DFT results

Zr3Au2Zn4 (C2/m); r2SCAN meta-GGA; shortest distance between two atoms: 2.538 Å
monoclinic Ba2Ir3O8 (C2/m); r2SCAN meta-GGA; shortest distance between two atoms: 1.986 Å